DFT results

Ge-doped 2H-WS2 (P63/mmc) with 2.08% of S sites substituted (7.7×10²⁰ cm⁻³), bulk layered crystal, periodic neutral dopants, undoped r2SCAN+rVV10 lattice, site symmetry 3m, no SOC; LAK on r2SCAN+rVV10 geometries (remark: not checked against measurements; another form is close in energy, and other methods may prefer it; other states lie between the host-like edges); calculated shift in bandgap energy from the undoped to the doped crystal (host-like band edges) -0.054 eV
Ta-doped β-Ga2O3 (C2/m, 8.33% of Ga sites substituted, 3.2×10²¹ cm⁻³), uncharged dopants in a regular array, each next to 6 oxygen atoms, r2SCAN lattice as before doping, mirror-only site symmetry, SOC ignored; HSE06 on r2SCAN geometries (remark: this method missed its lab check; dopant states pin the Fermi level, so the carrier count is an estimate); calculated shift in bandgap energy from the undoped to the doped crystal (host-like band edges) 0.129 eV
AlAs (space group F-43m) doped with 3.4×10²⁰ cm⁻³ Si occupying 1.56% of the Al sublattice, neutral dopants arranged periodically, fixed undoped r2SCAN cell, without spin-orbit interaction; DFT-r2SCAN (remark: the same calculation in HSE06 missed its lab check); calculated shift in bandgap energy from the undoped to the doped crystal (host-like band edges) -0.023 eV
InSb (space group F-43m) doped with 4.5×10²⁰ cm⁻³ Ge occupying 3.12% of the In sublattice, periodic dopant array, charge state q = 0, cell fixed to the undoped r2SCAN+rVV10 lattice, no SOC; DFT-r2SCAN (remark: the same calculation in HSE06 missed its lab check; the doped cell's gap is inverted); calculated shift in bandgap energy from the undoped to the doped crystal (host-like band edges) -0.196 eV
Zn2SnO4 (P4122) with Ga on 6.25% of the Zn sites (1.5×10²¹ cm⁻³), periodic array of neutral dopants, site beside 6 O, at the undoped r2SCAN lattice, site symmetry 2, no spin-orbit coupling; DFT-r2SCAN (remark: the same calculation in HSE06 missed its lab check; another form is close in energy, and other methods may prefer it); calculated shift in bandgap energy from the undoped to the doped crystal (host-like band edges) -0.043 eV
P-doped 2H-MoSe2 (P63/mmc) with 1% of Se sites substituted (3.2×10²⁰ cm⁻³), bulk layered structure, periodically repeated neutral impurities, r2SCAN+rVV10 lattice of the pure host, spin-orbit coupling not included; LAK on r2SCAN+rVV10 geometries (remark: the same calculation in HSE06 missed its lab check); calculated shift in bandgap energy from the undoped to the doped crystal (host-like band edges) -0.049 eV
InAs (space group F-43m) doped with 5.6×10²⁰ cm⁻³ Ga occupying 3.12% of the In sublattice, periodic dopant array, charge state q = 0, cell fixed to the undoped r2SCAN+rVV10 lattice, no SOC; DFT-r2SCAN (remark: the same calculation in HSE06 missed its lab check); calculated shift in bandgap energy from the undoped to the doped crystal (host-like band edges) -0.026 eV
GaN (space group P6_3mc) doped with 6.1×10²⁰ cm⁻³ of As replacing 1.39% of the N atoms, neutral dopants arranged periodically, fixed undoped r2SCAN cell, without spin-orbit interaction; TASK on r2SCAN geometries (remark: the same calculation in HSE06 missed its lab check; other states lie between the host-like edges); calculated shift in bandgap energy from the undoped to the doped crystal (host-like band edges) -0.023 eV
anatase TiO2 (I41/amd) with F on 3.12% of the O sites (1.8×10²¹ cm⁻³), periodic array of neutral dopants, at the undoped r2SCAN lattice, no spin-orbit coupling; LAK on r2SCAN geometries (remark: the same calculation in HSE06 missed its lab check); calculated shift in bandgap energy from the undoped to the doped crystal (host-like band edges) 0.134 eV
cubic SrTiO3 (Pm-3m) doped with W on 12.5% of the Ti sites (2.1×10²¹ cm⁻³), neutral dopants arranged periodically, fixed undoped r2SCAN cell, without spin-orbit interaction; LAK on r2SCAN geometries (remark: the same calculation in HSE06 missed its lab check); calculated shift in bandgap energy from the undoped to the doped crystal (host-like band edges) 0.064 eV